DFT results

Compound	Case	Theory	Remark	Net Mo growth per cycle (100 °C) [atoms/nm²]	Net Mo growth per cycle (200 °C) [atoms/nm²]
thermal ALD of Mo on Mo(321) from Mo(CH2CHCH2)Cp(CO)2, then H2O	doses: 10 Pa for 2 s then 100 Pa for 10 s, with 5 s purges	a mean-field microkinetic model on rev-vdW-DF2 (worse than guessing on published processes)	this model missed its lab check; every site acts as a step edge in the model; the precursor already loosens a ligand as it lands; the model has no sink for the precursor's carbon, so any that stays limits growth; saturation is unsure, as dense layers rebuild the surface; no growth of Mo, with solid C favoured; that may be false, as this functional puts deposition too far uphill	0.00	0.13